Relaxed structures from a DFT study of O on C's site at the C core of the basal 90° Shockley partial in SiC (P63mc)

They can include metastable forms and reference structures, such as a clean host or a free molecule. Learned potentials proposed many of the starting structures, and made any amorphous part.

The defect in the dipole's cell (C447OSi448, charge +2), relaxed in r2SCAN:
896
Lattice="19.5304 -20.1947 -1.4829 17.7455 20.1947 1.5496 0 0 12.3107" pbc="T T T"
C 7.024 -2.98 -0.086
Si 5.335 -2.252 -0.105
C 19.105 -17.969 -0.037
Si 20.901 -17.345 -0.037
C 20.984 -15.451 -0.012
C 15.689 -15.424 -0.016
Si 17.463 -14.803 -0.01
Si 22.775 -14.825 -0.005
C 17.499 -12.907 0.012
C 22.815 -12.921 0.022
Si 15.738 -12.28 0.013
Si 21.042 -12.287 0.02
Si 26.388 -12.311 0.045
C 10.427 -10.414 0.024
C 15.736 -10.396 0.033
C 21.052 -10.39 0.04
Si 13.965 -9.79 0.033
Si 19.274 -9.762 0.041
Si 24.619 -9.746 0.049
C 8.646 -7.948 0.005
Si 10.414 -7.385 0.036
C 31.813 -5.316 0.026
Si 6.932 -4.854 -0.033
Si 28.18 -4.574 0.036
C 33.738 -2.811 -0.009
C 28.168 -2.6 0.001
Si 31.968 -2.149 -0.024
C 26.399 -10.395 0.052
C 13.941 -7.9 0.051
C 19.249 -7.863 0.061
C 24.615 -7.829 0.065
C 29.973 -7.824 0.051
Si 15.703 -7.268 0.06
Si 21.025 -7.231 0.067
Si 26.4 -7.176 0.066
C 10.41 -5.499 0.061
C 15.643 -5.375 0.086
C 20.965 -5.338 0.089
C 26.382 -5.255 0.081
Si 12.142 -5.001 0.077
Si 17.4 -4.729 0.092
Si 22.738 -4.692 0.096
O 12.056 -2.886 0.12
C 17.269 -2.835 0.117
C 22.617 -2.798 0.126
Si 15.493 -2.204 0.126
Si 20.794 -2.186 0.121
Si 26.225 -2.075 0.132
C 20.574 -0.303 0.14
Si 18.774 0.327 0.131
Si 10.258 -2.377 0.153
C 15.255 -0.332 0.154
Si 13.441 0.288 0.199
Si 24.047 0.37 0.196
C 25.84 -0.219 0.301
C 9.917 -0.562 0.443
C 8.322 -0.563 1.091
C 29.621 -0.194 1.302
C 4.446 -2.875 1.446
Si 7.893 -2.392 1.439
Si 2.716 -2.213 1.449
C 2.937 -0.318 1.409
Si 4.758 0.296 1.364
Si 31.412 0.386 1.423
C 4.939 2.184 1.428
Si 6.773 2.773 1.438
Si 18.245 -17.333 1.505
C 23.657 -15.471 1.53
C 18.329 -15.441 1.526
Si 14.833 -14.779 1.527
Si 20.11 -14.812 1.531
C 14.857 -12.893 1.549
Si 7.762 -7.355 1.541
C 7.786 -5.493 1.52
C 30.999 -2.758 1.528
Si 34.671 -2.185 1.523
Si 29.209 -2.05 1.499
C 34.883 -0.291 1.486
Si 36.685 0.333 1.498
C 31.587 2.276 1.497
Si 33.361 2.881 1.51
Si 28.166 3.02 1.525
C 6.82 4.677 1.493
C 28.178 4.87 1.54
Si 29.948 5.449 1.538
Si 10.429 10.441 1.544
C 15.8 12.31 1.529
C 21.101 12.284 1.533
Si 17.584 12.932 1.527
Si 22.869 12.885 1.534
Si 12.242 12.976 1.528
C 17.647 14.825 1.504
C 22.912 14.764 1.51
Si 14.1 15.486 1.502
Si 19.435 15.452 1.499
C 19.56 17.35 1.468
Si 17.813 17.996 1.468
C 20.151 -12.912 1.554
C 25.488 -12.944 1.577
Si 13.092 -12.277 1.551
Si 18.384 -12.285 1.555
Si 23.712 -12.293 1.567
C 13.087 -10.404 1.567
C 18.388 -10.393 1.575
C 23.725 -10.388 1.583
Si 11.311 -9.817 1.567
Si 16.616 -9.769 1.576
Si 21.943 -9.754 1.583
Si 27.291 -9.745 1.594
C 11.3 -7.944 1.577
C 16.587 -7.874 1.596
C 21.927 -7.85 1.602
C 27.295 -7.817 1.602
Si 13.054 -7.326 1.593
Si 18.356 -7.246 1.603
Si 23.708 -7.209 1.607
Si 29.08 -7.169 1.589
C 13.015 -5.405 1.617
C 18.292 -5.355 1.626
C 23.663 -5.309 1.628
C 29.092 -5.234 1.577
Si 9.539 -4.928 1.615
Si 14.764 -4.76 1.626
Si 20.056 -4.714 1.632
Si 30.925 -4.659 1.562
Si 25.446 -4.644 1.631
C 14.623 -2.862 1.641
C 10.508 2.085 1.649
C 21.248 2.23 1.647
C 26.43 2.39 1.639
Si 12.302 2.776 1.647
Si 17.705 2.841 1.641
Si 22.988 2.877 1.646
C 12.236 4.67 1.604
C 17.613 4.726 1.612
C 22.92 4.761 1.611
Si 8.624 5.292 1.561
Si 14.021 5.335 1.604
Si 19.38 5.366 1.608
Si 24.663 5.43 1.596
C 8.636 7.22 1.555
C 13.991 7.239 1.579
C 19.338 7.258 1.584
C 24.642 7.302 1.578
C 29.953 7.322 1.558
Si 12.204 7.867 1.57
Si 17.558 7.881 1.579
Si 22.867 7.893 1.579
Si 28.178 7.916 1.562
C 12.206 9.778 1.55
C 17.55 9.771 1.557
C 22.856 9.768 1.562
Si 15.775 10.409 1.551
Si 21.086 10.396 1.556
Si 26.394 10.374 1.565
C 9.598 -3.092 1.656
C 19.929 -2.82 1.656
C 25.349 -2.745 1.669
Si 18.129 -2.198 1.656
Si 23.487 -2.156 1.67
C 17.918 -0.316 1.671
C 23.217 -0.278 1.722
Si 16.114 0.317 1.685
Si 21.42 0.34 1.683
C 15.937 2.202 1.651
Si 12.913 -2.205 1.784
C 12.569 -0.387 1.754
Si 10.688 0.204 1.901
Si 26.623 0.544 1.883
Si 7.486 0.215 2.755
Si 28.833 0.548 2.806
C 5.627 -0.36 2.872
C 19.105 -17.97 3.041
Si 20.901 -17.345 3.041
Si 6.933 -4.856 3.047
C 7.03 -2.981 2.989
Si 5.339 -2.253 2.97
C 32.239 -0.262 2.976
Si 2.074 0.322 2.957
Si 34.037 0.349 3.02
C 7.686 2.106 2.966
C 2.243 2.213 2.98
C 34.206 2.24 3.046
C 29.008 2.396 3.042
Si 4.053 2.829 2.975
Si 30.767 2.942 3.043
Si 5.928 5.336 3.034
C 14.977 14.842 3.044
C 20.292 14.808 3.043
Si 22.069 15.422 3.04
Si 16.779 15.466 3.039
C 16.899 17.364 3.013
C 20.984 -15.451 3.066
C 15.689 -15.424 3.062
Si 17.463 -14.803 3.068
Si 22.775 -14.825 3.073
C 17.499 -12.907 3.09
C 22.815 -12.921 3.1
Si 15.737 -12.279 3.091
Si 21.042 -12.287 3.098
Si 26.388 -12.311 3.123
C 10.427 -10.415 3.102
C 15.735 -10.394 3.11
C 21.052 -10.39 3.117
C 26.399 -10.395 3.129
Si 13.964 -9.786 3.111
Si 19.274 -9.762 3.118
Si 24.619 -9.746 3.127
C 8.647 -7.952 3.083
C 13.939 -7.895 3.129
C 19.249 -7.863 3.138
C 24.615 -7.829 3.143
C 29.973 -7.824 3.129
Si 10.415 -7.368 3.121
Si 15.701 -7.263 3.138
Si 21.024 -7.231 3.144
Si 26.399 -7.176 3.144
C 10.412 -5.51 3.142
C 31.813 -5.316 3.104
Si 28.179 -4.574 3.114
C 33.738 -2.811 3.068
C 28.168 -2.6 3.079
Si 31.968 -2.149 3.053
Si 9.539 2.702 3.141
C 9.528 4.627 3.118
C 14.933 4.708 3.149
C 25.544 4.833 3.136
C 30.812 4.818 3.071
Si 11.319 5.301 3.134
Si 16.71 5.355 3.146
Si 22.03 5.382 3.146
Si 27.3 5.464 3.09
C 11.31 7.22 3.111
C 16.67 7.251 3.121
C 21.995 7.268 3.122
C 27.294 7.328 3.099
Si 9.53 7.869 3.095
Si 14.884 7.875 3.115
Si 20.218 7.884 3.119
Si 25.518 7.91 3.112
C 9.537 9.789 3.083
C 14.882 9.772 3.093
C 20.207 9.768 3.098
C 25.51 9.775 3.105
Si 13.104 10.418 3.087
Si 18.437 10.404 3.092
Si 23.735 10.384 3.099
C 13.127 12.329 3.069
C 18.458 12.3 3.069
C 23.74 12.26 3.079
Si 14.92 12.946 3.065
Si 20.233 12.918 3.068
C 15.638 -5.372 3.161
C 20.965 -5.338 3.166
C 26.382 -5.255 3.159
Si 12.13 -4.83 3.176
Si 17.395 -4.73 3.168
Si 22.738 -4.692 3.174
C 12.076 -2.941 3.203
C 17.266 -2.836 3.187
C 22.616 -2.798 3.204
Si 10.314 -2.396 3.247
Si 15.484 -2.213 3.212
Si 20.793 -2.186 3.198
Si 26.225 -2.075 3.21
C 15.251 -0.335 3.229
C 20.573 -0.304 3.218
Si 18.773 0.325 3.209
C 13.242 2.165 3.196
C 18.604 2.215 3.184
C 23.865 2.26 3.191
Si 15.022 2.822 3.184
Si 20.358 2.853 3.181
Si 25.57 2.97 3.175
C 20.274 4.737 3.152
Si 13.433 0.286 3.288
Si 24.047 0.37 3.274
C 25.84 -0.219 3.379
C 9.898 -0.571 3.527
C 8.313 -0.558 4.176
C 29.621 -0.194 4.38
Si 4.759 0.295 4.442
C 4.447 -2.876 4.521
Si 7.889 -2.388 4.523
Si 2.717 -2.213 4.525
C 2.937 -0.318 4.486
Si 31.412 0.386 4.501
C 4.94 2.184 4.505
Si 6.773 2.773 4.516
C 19.56 17.349 4.545
Si 17.813 17.996 4.546
C 18.011 19.892 4.519
Si 18.245 -17.333 4.582
C 23.658 -15.471 4.608
C 18.329 -15.441 4.603
Si 14.833 -14.779 4.604
Si 20.11 -14.812 4.608
C 14.857 -12.893 4.626
C 20.151 -12.912 4.632
Si 13.092 -12.276 4.628
Si 18.384 -12.284 4.633
Si 23.712 -12.293 4.644
C 13.087 -10.404 4.645
Si 11.312 -9.813 4.644
Si 7.762 -7.356 4.617
C 7.78 -5.496 4.599
Si 30.925 -4.659 4.64
C 30.999 -2.758 4.606
Si 34.671 -2.185 4.601
Si 29.209 -2.05 4.577
C 34.883 -0.291 4.564
Si 36.685 0.333 4.576
C 31.587 2.276 4.574
Si 33.361 2.881 4.587
Si 28.166 3.02 4.602
C 6.82 4.677 4.571
C 28.178 4.87 4.618
Si 8.624 5.292 4.639
Si 29.948 5.449 4.616
C 8.636 7.22 4.633
C 29.953 7.321 4.636
Si 12.204 7.867 4.648
Si 28.178 7.917 4.64
C 12.206 9.778 4.628
C 17.55 9.771 4.635
C 22.856 9.767 4.64
Si 10.429 10.441 4.621
Si 15.776 10.409 4.628
Si 21.087 10.396 4.634
Si 26.394 10.375 4.644
C 15.8 12.31 4.607
C 21.1 12.284 4.611
Si 17.584 12.932 4.604
Si 22.869 12.885 4.613
Si 12.242 12.976 4.605
C 17.647 14.825 4.582
C 22.912 14.764 4.587
Si 14.1 15.486 4.579
Si 19.435 15.452 4.577
C 25.488 -12.944 4.654
C 18.388 -10.393 4.653
C 23.725 -10.388 4.661
Si 16.615 -9.768 4.654
Si 21.943 -9.754 4.661
Si 27.291 -9.745 4.672
C 11.301 -7.946 4.655
C 16.586 -7.873 4.673
C 21.926 -7.85 4.68
C 27.296 -7.817 4.679
Si 13.051 -7.305 4.673
Si 18.354 -7.245 4.68
Si 23.707 -7.209 4.685
Si 29.08 -7.169 4.667
C 13.018 -5.425 4.696
C 18.29 -5.354 4.703
C 23.662 -5.309 4.706
C 29.092 -5.234 4.654
Si 9.536 -4.922 4.685
Si 14.754 -4.755 4.709
Si 20.054 -4.714 4.709
Si 25.445 -4.644 4.709
C 9.561 -3.089 4.744
C 14.647 -2.861 4.739
C 19.926 -2.821 4.732
C 25.348 -2.745 4.747
Si 18.124 -2.2 4.734
Si 23.485 -2.156 4.747
C 17.916 -0.317 4.748
C 10.508 2.085 4.726
C 15.935 2.2 4.728
C 21.247 2.229 4.725
C 26.43 2.39 4.716
Si 12.3 2.773 4.727
Si 17.702 2.84 4.719
Si 22.987 2.877 4.724
C 12.237 4.67 4.682
C 17.613 4.725 4.69
C 22.919 4.761 4.689
Si 14.021 5.334 4.682
Si 19.379 5.366 4.686
Si 24.663 5.43 4.674
C 13.991 7.238 4.657
C 19.338 7.258 4.661
C 24.642 7.302 4.655
Si 17.558 7.881 4.657
Si 22.867 7.893 4.657
Si 12.874 -2.254 4.775
C 12.574 -0.381 4.842
C 23.216 -0.278 4.799
Si 16.11 0.312 4.764
Si 21.419 0.339 4.761
Si 10.699 0.194 4.972
Si 26.623 0.544 4.961
Si 7.487 0.214 5.829
Si 28.833 0.548 5.884
C 5.624 -0.36 5.951
Si 2.075 0.322 6.035
C 7.685 2.107 6.045
C 19.105 -17.97 6.118
Si 20.901 -17.345 6.118
C 20.984 -15.451 6.143
C 15.689 -15.424 6.139
Si 17.463 -14.803 6.145
Si 6.93 -4.854 6.122
C 7.016 -2.98 6.071
C 33.738 -2.811 6.146
Si 5.333 -2.252 6.051
Si 31.969 -2.149 6.131
C 32.239 -0.262 6.054
Si 34.037 0.349 6.098
C 2.243 2.213 6.058
C 34.207 2.24 6.124
C 29.008 2.395 6.119
Si 4.054 2.828 6.053
Si 30.767 2.942 6.121
C 30.812 4.818 6.149
Si 5.928 5.336 6.111
C 13.127 12.329 6.147
C 18.458 12.3 6.147
Si 14.92 12.946 6.143
Si 20.233 12.918 6.145
C 14.978 14.841 6.122
C 20.292 14.808 6.121
Si 22.069 15.421 6.117
Si 16.779 15.466 6.117
C 16.9 17.364 6.09
Si 22.775 -14.825 6.15
C 17.499 -12.907 6.168
C 22.815 -12.921 6.177
Si 15.737 -12.279 6.169
Si 21.042 -12.286 6.175
Si 26.388 -12.311 6.201
C 10.428 -10.416 6.179
C 15.736 -10.395 6.188
C 21.051 -10.39 6.195
C 26.399 -10.395 6.207
Si 13.964 -9.784 6.188
Si 19.273 -9.761 6.196
Si 24.619 -9.746 6.205
C 8.647 -7.952 6.161
C 13.94 -7.9 6.206
C 19.248 -7.862 6.216
C 24.614 -7.829 6.22
C 29.973 -7.824 6.207
Si 10.416 -7.364 6.193
Si 15.698 -7.263 6.216
Si 21.023 -7.231 6.222
Si 26.399 -7.176 6.222
C 10.412 -5.51 6.218
C 15.641 -5.375 6.241
C 20.964 -5.338 6.244
C 26.382 -5.255 6.236
C 31.814 -5.316 6.182
Si 12.135 -4.825 6.24
Si 17.394 -4.729 6.247
Si 28.179 -4.574 6.191
C 28.168 -2.6 6.156
Si 9.539 2.7 6.215
C 9.528 4.627 6.196
C 14.934 4.708 6.227
C 20.274 4.737 6.229
C 25.544 4.832 6.214
Si 11.319 5.299 6.211
Si 16.71 5.355 6.223
Si 22.03 5.381 6.223
Si 27.3 5.464 6.168
C 11.31 7.219 6.188
C 16.67 7.251 6.199
C 21.994 7.268 6.2
C 27.294 7.327 6.177
Si 9.53 7.869 6.172
Si 14.884 7.875 6.193
Si 20.218 7.883 6.197
Si 25.518 7.909 6.19
C 9.537 9.789 6.161
C 14.882 9.772 6.171
C 20.207 9.767 6.176
C 25.51 9.773 6.183
Si 13.104 10.418 6.164
Si 18.437 10.404 6.17
Si 23.735 10.383 6.176
C 23.739 12.259 6.156
Si 22.737 -4.692 6.251
C 12.08 -2.939 6.291
C 17.272 -2.836 6.272
C 22.614 -2.798 6.282
Si 10.318 -2.404 6.312
Si 15.486 -2.217 6.283
Si 20.79 -2.186 6.276
Si 26.225 -2.075 6.288
C 15.251 -0.336 6.31
C 20.572 -0.304 6.296
Si 18.77 0.324 6.286
C 13.243 2.168 6.278
C 18.602 2.214 6.262
C 23.865 2.26 6.269
Si 15.02 2.822 6.263
Si 20.357 2.852 6.259
Si 25.57 2.97 6.253
Si 13.43 0.283 6.354
Si 24.047 0.37 6.352
C 25.84 -0.219 6.457
C 9.898 -0.574 6.604
C 8.313 -0.557 7.254
C 29.621 -0.194 7.457
Si 4.758 0.295 7.519
C 4.446 -2.875 7.604
Si 7.888 -2.387 7.595
Si 2.716 -2.213 7.605
C 2.936 -0.318 7.565
C 34.883 -0.291 7.642
Si 31.412 0.386 7.579
C 4.94 2.184 7.584
Si 6.774 2.773 7.593
C 6.82 4.677 7.649
C 19.562 17.35 7.623
Si 17.814 17.996 7.623
C 18.011 19.892 7.596
Si 18.245 -17.333 7.66
C 23.657 -15.471 7.685
C 18.329 -15.441 7.681
Si 14.833 -14.779 7.682
Si 20.11 -14.812 7.686
C 14.857 -12.893 7.704
C 20.151 -12.912 7.71
C 25.488 -12.944 7.732
Si 13.092 -12.276 7.705
Si 18.384 -12.284 7.71
Si 23.712 -12.293 7.722
C 13.087 -10.404 7.723
C 18.388 -10.393 7.73
C 23.725 -10.388 7.739
Si 11.312 -9.813 7.72
Si 16.615 -9.768 7.731
Si 21.943 -9.754 7.738
Si 27.291 -9.745 7.75
C 11.301 -7.946 7.732
Si 7.762 -7.355 7.691
Si 13.052 -7.306 7.744
Si 29.08 -7.169 7.745
C 7.78 -5.495 7.676
C 29.092 -5.234 7.732
Si 30.925 -4.659 7.718
C 30.999 -2.758 7.684
Si 34.671 -2.185 7.678
Si 29.209 -2.05 7.655
Si 36.685 0.333 7.653
C 31.587 2.276 7.652
Si 33.361 2.881 7.665
Si 28.166 3.02 7.68
C 28.178 4.87 7.696
Si 8.624 5.292 7.716
Si 29.948 5.449 7.693
C 8.636 7.22 7.71
C 13.991 7.238 7.734
C 19.338 7.257 7.739
C 24.642 7.301 7.733
C 29.954 7.321 7.713
Si 12.204 7.867 7.725
Si 17.558 7.881 7.734
Si 22.867 7.893 7.735
Si 28.179 7.917 7.717
C 12.206 9.778 7.706
C 17.55 9.771 7.712
C 22.855 9.766 7.718
Si 10.429 10.441 7.699
Si 15.776 10.409 7.706
Si 21.086 10.396 7.711
Si 26.395 10.375 7.721
C 15.801 12.31 7.685
C 21.1 12.283 7.689
Si 17.584 12.932 7.682
Si 22.868 12.885 7.69
Si 12.242 12.976 7.683
C 17.647 14.825 7.66
C 22.91 14.763 7.666
Si 14.1 15.486 7.657
Si 19.435 15.452 7.655
C 16.586 -7.874 7.752
C 21.926 -7.85 7.757
C 27.295 -7.817 7.757
Si 18.354 -7.245 7.758
Si 23.707 -7.209 7.763
C 13.018 -5.426 7.775
C 18.29 -5.354 7.782
C 23.662 -5.309 7.783
Si 9.536 -4.921 7.752
Si 14.754 -4.756 7.783
Si 20.054 -4.714 7.788
Si 25.445 -4.644 7.786
C 9.56 -3.088 7.822
C 14.646 -2.862 7.821
C 19.926 -2.821 7.814
C 25.348 -2.745 7.824
Si 12.873 -2.256 7.83
Si 18.123 -2.2 7.814
Si 23.485 -2.156 7.825
C 17.915 -0.318 7.828
Si 16.109 0.312 7.838
Si 21.419 0.339 7.838
C 10.508 2.086 7.803
C 15.935 2.199 7.808
C 21.247 2.229 7.802
C 26.43 2.39 7.794
Si 12.301 2.773 7.803
Si 17.702 2.839 7.797
Si 22.987 2.877 7.801
C 12.237 4.67 7.761
C 17.613 4.725 7.767
C 22.919 4.761 7.766
Si 14.021 5.334 7.759
Si 19.379 5.366 7.763
Si 24.663 5.43 7.751
C 12.573 -0.383 7.922
C 23.216 -0.278 7.877
Si 10.7 0.196 8.04
Si 26.623 0.544 8.038
Si 7.488 0.213 8.902
C 5.626 -0.36 9.029
Si 28.833 0.548 8.961
Si 5.337 -2.252 9.131
C 32.239 -0.262 9.131
Si 2.074 0.322 9.112
C 7.686 2.106 9.123
C 2.243 2.213 9.135
Si 4.054 2.829 9.13
C 19.105 -17.97 9.196
Si 20.901 -17.345 9.196
C 20.984 -15.451 9.221
C 15.689 -15.424 9.217
Si 17.463 -14.803 9.223
Si 22.775 -14.825 9.228
C 17.499 -12.907 9.245
Si 15.737 -12.28 9.246
C 8.647 -7.951 9.238
Si 6.932 -4.854 9.198
C 7.026 -2.979 9.153
C 33.738 -2.811 9.224
C 28.168 -2.6 9.234
Si 31.968 -2.149 9.209
Si 34.037 0.349 9.175
C 34.207 2.24 9.202
C 29.008 2.395 9.197
Si 30.767 2.942 9.199
C 30.812 4.818 9.226
Si 5.928 5.336 9.189
Si 27.3 5.464 9.246
Si 9.53 7.869 9.25
C 9.537 9.789 9.238
C 14.882 9.772 9.248
Si 13.104 10.418 9.242
Si 18.437 10.404 9.247
C 13.127 12.329 9.225
C 18.458 12.3 9.225
C 23.739 12.259 9.234
Si 14.92 12.946 9.22
Si 20.233 12.918 9.223
C 14.978 14.842 9.199
C 20.292 14.808 9.199
Si 22.069 15.422 9.195
Si 16.779 15.466 9.194
C 16.9 17.364 9.168
C 22.815 -12.921 9.255
Si 21.042 -12.287 9.253
Si 26.388 -12.311 9.278
C 10.427 -10.415 9.256
C 15.736 -10.395 9.266
C 21.052 -10.39 9.273
C 26.399 -10.395 9.285
Si 13.964 -9.787 9.264
Si 19.274 -9.762 9.273
Si 24.619 -9.746 9.282
C 13.941 -7.898 9.283
C 19.249 -7.863 9.294
C 24.615 -7.829 9.298
C 29.973 -7.824 9.284
Si 10.415 -7.367 9.265
Si 15.701 -7.264 9.293
Si 21.024 -7.231 9.3
Si 26.399 -7.176 9.299
C 10.412 -5.509 9.293
C 15.639 -5.374 9.321
C 20.965 -5.338 9.322
C 26.382 -5.255 9.314
C 31.813 -5.316 9.259
Si 12.13 -4.83 9.302
Si 17.395 -4.73 9.326
Si 22.738 -4.692 9.329
Si 28.179 -4.574 9.269
C 18.604 2.215 9.34
C 23.865 2.26 9.346
Si 9.538 2.701 9.29
Si 15.022 2.821 9.341
Si 20.358 2.853 9.336
Si 25.57 2.97 9.331
C 9.528 4.627 9.274
C 14.933 4.707 9.305
C 20.274 4.737 9.307
C 25.544 4.832 9.291
Si 11.319 5.301 9.288
Si 16.71 5.355 9.301
Si 22.03 5.382 9.301
C 11.31 7.22 9.266
C 16.67 7.251 9.276
C 21.995 7.268 9.277
C 27.294 7.327 9.255
Si 14.884 7.875 9.27
Si 20.218 7.883 9.274
Si 25.518 7.91 9.268
C 20.207 9.767 9.254
C 25.51 9.773 9.261
Si 23.735 10.383 9.254
C 12.077 -2.941 9.379
C 17.264 -2.836 9.357
C 22.616 -2.799 9.359
Si 10.315 -2.393 9.374
Si 15.48 -2.216 9.355
Si 20.793 -2.186 9.354
Si 26.225 -2.075 9.365
C 15.25 -0.338 9.392
C 20.573 -0.304 9.373
Si 13.432 0.281 9.423
Si 18.773 0.325 9.363
Si 24.047 0.37 9.429
C 13.242 2.162 9.362
C 25.84 -0.219 9.534
C 9.9 -0.571 9.679
C 8.316 -0.556 10.332
C 29.621 -0.194 10.535
C 2.937 -0.318 10.643
Si 4.759 0.296 10.596
Si 18.245 -17.333 10.737
C 4.445 -2.875 10.68
Si 7.893 -2.383 10.677
Si 2.715 -2.213 10.682
Si 29.209 -2.05 10.732
C 34.883 -0.291 10.72
Si 36.685 0.333 10.731
Si 31.412 0.386 10.656
C 4.94 2.184 10.661
C 31.587 2.276 10.73
Si 6.773 2.773 10.67
Si 33.361 2.881 10.743
C 6.82 4.677 10.726
C 17.647 14.825 10.737
C 22.911 14.764 10.744
Si 14.1 15.486 10.735
Si 19.435 15.452 10.732
C 19.56 17.35 10.701
Si 17.813 17.996 10.701
C 18.011 19.892 10.674
C 23.657 -15.471 10.763
C 18.329 -15.441 10.758
Si 14.833 -14.779 10.76
Si 20.11 -14.812 10.763
C 14.857 -12.893 10.782
C 20.151 -12.912 10.787
C 25.488 -12.944 10.81
Si 13.092 -12.278 10.783
Si 18.384 -12.285 10.788
Si 23.712 -12.293 10.8
C 13.087 -10.404 10.8
C 18.388 -10.393 10.808
C 23.725 -10.388 10.816
Si 11.311 -9.818 10.796
Si 16.616 -9.77 10.809
Si 21.943 -9.754 10.816
Si 27.291 -9.745 10.827
C 11.3 -7.946 10.808
C 16.587 -7.875 10.829
C 21.927 -7.85 10.835
C 27.295 -7.817 10.834
Si 7.763 -7.354 10.767
Si 13.055 -7.329 10.821
Si 18.356 -7.246 10.836
Si 23.708 -7.209 10.84
Si 29.08 -7.168 10.822
C 7.785 -5.491 10.754
C 13.018 -5.414 10.849
C 29.092 -5.234 10.809
Si 9.538 -4.923 10.821
Si 30.925 -4.659 10.795
C 30.999 -2.758 10.761
Si 12.897 -2.224 10.842
Si 34.671 -2.185 10.756
Si 28.166 3.02 10.758
C 12.236 4.671 10.838
C 17.613 4.726 10.845
C 22.92 4.761 10.844
C 28.178 4.87 10.773
Si 8.624 5.292 10.793
Si 14.021 5.335 10.837
Si 19.38 5.366 10.841
Si 24.663 5.43 10.829
Si 29.948 5.449 10.771
C 8.636 7.22 10.788
C 13.991 7.239 10.812
C 19.338 7.258 10.817
C 24.642 7.302 10.811
C 29.953 7.321 10.791
Si 12.204 7.867 10.803
Si 17.558 7.881 10.812
Si 22.867 7.893 10.812
Si 28.178 7.916 10.795
C 12.206 9.778 10.784
C 17.55 9.771 10.79
C 22.856 9.767 10.796
Si 10.429 10.441 10.777
Si 15.776 10.409 10.784
Si 21.087 10.396 10.789
Si 26.394 10.375 10.798
C 15.8 12.31 10.763
C 21.1 12.284 10.767
Si 17.584 12.932 10.76
Si 22.869 12.885 10.767
Si 12.242 12.976 10.761
C 18.292 -5.355 10.86
C 23.663 -5.309 10.861
Si 14.766 -4.762 10.865
Si 20.056 -4.714 10.865
Si 25.446 -4.644 10.864
C 9.596 -3.084 10.909
C 14.621 -2.866 10.92
C 19.928 -2.821 10.89
C 25.349 -2.745 10.902
Si 18.129 -2.198 10.891
Si 23.487 -2.156 10.902
C 17.918 -0.316 10.905
Si 16.114 0.316 10.915
Si 21.42 0.34 10.916
C 10.509 2.086 10.882
C 15.938 2.201 10.885
C 21.248 2.23 10.88
C 26.43 2.39 10.871
Si 12.302 2.777 10.882
Si 17.705 2.841 10.874
Si 22.988 2.877 10.879
C 12.563 -0.405 11.021
C 23.217 -0.278 10.955
Si 10.692 0.204 11.114
Si 26.623 0.544 11.116
Si 7.485 0.216 11.98
Si 28.833 0.548 12.039
C 5.627 -0.36 12.107
C 32.239 -0.262 12.209
Si 2.074 0.322 12.19
C 7.685 2.106 12.201
C 2.243 2.213 12.213
Si 4.053 2.829 12.208
C 16.899 17.364 12.246
Si 34.037 0.349 12.253
C 34.206 2.24 12.279
C 29.008 2.395 12.275
Si 30.767 2.942 12.276
C 30.812 4.818 12.304
Si 5.928 5.336 12.266
Si 27.3 5.464 12.323
C 11.31 7.22 12.344
C 27.294 7.328 12.332
Si 9.53 7.869 12.327
Si 14.884 7.875 12.348
Si 25.518 7.91 12.345
C 9.537 9.789 12.316
C 14.882 9.772 12.326
C 20.207 9.768 12.331
C 25.51 9.775 12.339
Si 13.104 10.418 12.32
Si 18.437 10.404 12.325
Si 23.735 10.384 12.331
C 13.127 12.329 12.302
C 18.458 12.3 12.302
C 23.741 12.261 12.312
Si 14.92 12.946 12.298
Si 20.233 12.918 12.301
C 14.977 14.842 12.277
C 20.292 14.808 12.277
Si 22.069 15.422 12.273
Si 16.779 15.466 12.272
C 13.243 2.164 12.432
C 18.604 2.215 12.417
C 23.866 2.261 12.424
Si 9.538 2.702 12.371
Si 15.024 2.823 12.418
Si 20.359 2.853 12.414
Si 25.57 2.97 12.408
C 9.528 4.627 12.351
C 14.934 4.708 12.383
C 20.274 4.738 12.385
C 25.544 4.833 12.369
Si 11.319 5.301 12.366
Si 16.711 5.356 12.379
Si 22.03 5.382 12.379
C 16.67 7.251 12.354
C 21.995 7.268 12.355
Si 20.218 7.884 12.352
C 18.011 19.892 13.752
